{"compound": "Be2Zn2SeS3", "space_group": "P2_1", "method": "HSE06", "theoretical Eg (direct) [eV]": 4.42}
{"compound": "Ba6Ga10Al2O25", "space_group": "P1", "method": "r2SCAN", "shear modulus G [GPa]": 34, "tensile modulus [GPa]": 88}
{"compound": "GdAs23Te12Se24", "space_group": "Cm", "method": "r2SCAN+rVV10", "B0 [GPa]": 26}
{"compound": "Sr5Tl4O7", "space_group": "C2/m", "method": "HSE06", "formation energy from the elements [eV per atom]": -1.9}
{"compound": "Sc2MgSe4", "space_group": "P2_1/c", "system": "ion: Mg, by: vacancy, directions: 1", "method": "a learned potential (on structures that it relaxed and DFT didn't)", "activation energy for magnesium migration by the vacancy mechanism along the most favourable path, from a machine-learned interatomic potential [eV]": 0.55}
{"compound": "Sn4Pt3PdS4", "space_group": "P-1", "method": "HSE06", "theoretical Eg (direct) [eV]": 1.09, "theoretical SOC-corrected band gap [eV]": 0.94}
{"compound": "Al5Ir3Re", "space_group": "Cmmm", "method": "r2SCAN", "density [g/cm³]": 12.15, "decomposition energy ΔEd (compound minus competing phases) [meV atom⁻¹]": 32, "energy of cohesion [eV per atom]": 6.00, "density of states at the Fermi level [per eV per atom]": 0.16}
{"compound": "ordered CaTe0.25S0.75", "space_group": "C2/m", "method": "HSE06", "theoretical bandgap [eV]": 2.4}
{"compound": "NaSn2O6H3", "space_group": "Cm", "method": "HSE06", "theoretical bandgap [eV]": 4.5}
{"compound": "BiSb3S6", "space_group": "P21/m", "method": "r2SCAN+rVV10", "density [g/cm³]": 5.10, "decomposition energy ΔEd (compound minus competing phases) [meV atom⁻¹]": 22, "energy of cohesion [eV per atom]": 3.27}
{"compound": "Tl2NbSe2", "space_group": "R3m", "system": "scheme: MBD-FI, parts: layers", "method": "HSE06+TS (on r2SCAN+rVV10's structures)", "exfoliation energy per unit area (HSE06+TS-vdW) [meV Å⁻²]": 37.3}
{"compound": "Rb3K9SiTe3F10", "space_group": "R32", "system": "(11-20) surface", "method": "r2SCAN", "ionization potential (semilocal DFT) [eV]": 2.64, "semilocal EA [eV]": -0.39}